Mo$_3$S$_8$V (P-6m2) was studied in PBEsol+DMFT, where its largest lasting moment of a d shell in the paramagnet equals 0.476 μB, its largest instantaneous moment of a d shell equals 1.813 μB and its mass enhancement of the quasiparticles equals 1.430.